DFT results

HSE06+D3 run on C2N2 (cyanogen) [Pbca], at 1 GPa finished: calculated direct gap Eg,dir = 6.004 eV, directional harmonic mean hole mass ⟨1/mh*⟩⁻¹ = 2.933 m₀
LDA run on C10H10Br6IN2P [C2/m] finished: calculated direct gap Eg,dir = 0.680 eV
DD-PBE0 run on H8TiAs2F6 [P-3m1] finished: calculated direct gap Eg,dir = 9.335 eV
EV93 run on Li2AgF3 [P-3m1], at 6 GPa finished: calculated direct gap Eg,dir = 2.899 eV